| formula | symmetry | method | remark | result | experiment |
|---|---|---|---|---|---|
| Bi3Rh8Mg3Y2 | Pm-3m | DFT-r2SCAN | - | heat of formation -0.46 eV per atom | - |
| BaC6 | P6_3/mmc | r²SCAN+rVV10 | - | heat of formation -0.16 eV per atom | - |
| Li2CdC2O6 | R-3 | GW (G0W0 from r²SCAN) | - | calculated bandgap energy 6.58 eV | - |
| NbNdO4 | Cmc2_1 | r²SCAN+rVV10 | - | modulus of elasticity in shear 64.1 GPa; elastic modulus (E) 166 GPa | - |
| C5H10O3Se2 | P1 | r²SCAN+D4 | - | crystal density 2.20 g/cm3 | - |
| Rh6Y2B | Fm-3m | DFT-PBE | - | crystal density 9.65 g/cm3; energy relative to the most stable decomposition products -25 meV/atom; atomisation energy per atom 6.15 eV per atom; Fermi-level density of states 0.70 per eV per atom | - |
| A-type Dy2O3 | - | DFT-HSE06 | 4f levels left out | calculated minimum direct band gap 6.13 eV | Dy2O3 (Ia-3): band gap = 5.0 eV |
| Fe4GeN5 | I-4 | DFT-r2SCAN | - | net spin moment 0.00 μB per atom | - |